First-principles data

Sb2Se3 (P-3m1), temperature: 600, bands: hse06, doping: 19 by Boltzmann transport in two models of scattering (r²SCAN's bands fitted to HSE06's, with spin-orbit coupling) => two-signed Seebeck coefficient at 600 K 0.0 uV/K
Al2Ru (I4/mmm, #139) by Boltzmann transport in two models of scattering (r²SCAN's bands fitted to HSE06's, with spin-orbit coupling) => two-signed Seebeck coefficient at 600 K -211 uV/K